DFT-r2SCAN run on Ti2Au8Al (Immm) finished: average interband dielectric loss factor ε″ over the 800–2500 nm band = 40
r2SCAN+rVV10 run on GaIrCa₂ (R3m, #160) finished: average interband dielectric loss factor ε″ over the 800–2500 nm band = 27
DFT-r2SCAN run on ZnNi₄Y₂As₃ (P-4m2, #115) finished: average interband dielectric loss factor ε″ over the 800–2500 nm band = 26
DFT-r2SCAN run on Pt₂SbS₄ (I4₁/a, #88) finished: average interband dielectric loss factor ε″ over the 800–2500 nm band = 7.7
DFT-r2SCAN run on IrMnSrSi₂ (I-4m2, #119) finished: average interband dielectric loss factor ε″ over the 800–2500 nm band = 22
DFT-r2SCAN run on Cu2Au2Si (Fmm2) finished: average interband dielectric loss factor ε″ over the 800–2500 nm band = 27
DFT-r2SCAN run on La3Au2Sn4 (C2/m) finished: average interband dielectric loss factor ε″ over the 800–2500 nm band = 28
DFT-r2SCAN run on Zn₄MgLa₂Ge₃ (P-4m2, #115) finished: average interband dielectric loss factor ε″ over the 800–2500 nm band = 35